Calculated properties

formula	symmetry	case	method	result
L10 FePt	P4/mmm	cadmium on the platinum site, 1 in every 16 substituted	DFT-r2SCAN	lattice constant a 2.737 Å; lattice constant c 3.748 Å; mean distance from the doped site to its 12 nearest neighbours 2.757 Å; change in volume per atom 0.929 %
Mn2 Pd6 Sn1	P-1	-	DFT-PBEsol	lattice constant a 4.670 Å; lattice constant b 4.858 Å; lattice constant c 6.273 Å